Zn3In2O6 (space group R3m), -1.5% biaxial strain in the (0001) plane
functional: r²SCAN0
calculated min. direct gap: 3.339 eV
strain energy per atom: 6.175 meV atom⁻¹
mean in-plane stress (negative in compression): -5.425 GPa
measured: unstrained Zn3In2O6 (lamellar, wurtzite-type ZnO slabs interspersed with InO3 lamella, R-3m): band gap 2.6 eV